{"formula": "ordered ZnS0.4Te0.6", "sg": "I-4m2, no. 119", "xc": "r2SCAN", "E_form [eV/atom]": -0.69}
{"formula": "GaAl3N3P", "sg": "Cm, no. 8", "case": "Mg_Al (site 4 of 6), sublattice concentration 1/18", "xc": "MS-B86bl", "electronic DOS in a window of about ±0.4 eV centered on the Fermi energy [states/eV per atom]": 0.049}
{"formula": "BaInP", "sg": "Pnma, no. 62", "case": "Sb_P, sublattice concentration 1/8", "xc": "LDA", "remark": "doubtful: it includes the strain energy of another functional's geometry", "energy of substitution [eV]": 0.38}
{"formula": "SrInBi2", "sg": "P4/mmm, no. 123", "case": "Va_Bi^0, supercell size: 32 atoms, reference: pure elements", "xc": "r2SCAN", "remark": "doubtful", "formation energy E_f [eV]": 0.63}
{"formula": "SrLa5Au6", "sg": "Cmmm, no. 65", "case": "(010) facet, 7.9 Å thin film", "xc": "HSE06", "computed band gap [eV]": 0.00}
{"formula": "Zr2MoGe6", "sg": "C222, no. 21", "case": "Va_Mo^0, supercell size: 36 atoms, reference: pure elements", "xc": "TM", "remark": "doubtful: it includes the strain energy of another functional's geometry", "formation energy E_f [eV]": 2.94}
{"formula": "Pt2In3", "sg": "P-3m1, no. 164", "case": "(0001) facet, 11.1 Å thin film", "xc": "PBEsol", "electronic DOS in a window of about ±0.2 eV centered on the Fermi energy [states/eV per atom]": 0.336}
{"formula": "BaCaNi2Si2", "sg": "P4mm, no. 99", "case": "Cu_Ni, sublattice concentration 1/8", "xc": "SG4", "electronic DOS in a window of about ±0.4 eV centered on the Fermi energy [states/eV per atom]": 0.693}
{"formula": "Cu2ZnSnS4", "sg": "I-42m", "case": "Mn substituting for Cu, 1 in 8", "xc": "LDA", "remark": "doubtful: the moment doesn't fit the electron count, so bands are partly filled on this k-mesh", "total spin magnetic moment of the cell [μ_B]": 4.47, "max. atomic spin moment ms [μ_B]": 4.248}
{"formula": "YFe2BSi", "sg": "I4mm, no. 107", "xc": "r2SCAN", "magnetic moment [Bohr magnetons per atom]": 0.80}
{"formula": "MoFeIr6", "sg": "P4/mmm, no. 123", "case": "Fe_Ir^0 (next to 2 Fe, 8 Ir and 2 Mo), supercell size: 32 atoms, reference: pure elements", "xc": "r2SCAN", "remark": "not the ground state", "formation energy E_f [eV]": 0.40}
{"formula": "Ba4SrAu", "sg": "P2_1/m, no. 11", "xc": "PBEsol", "E_form [eV/atom]": -0.21}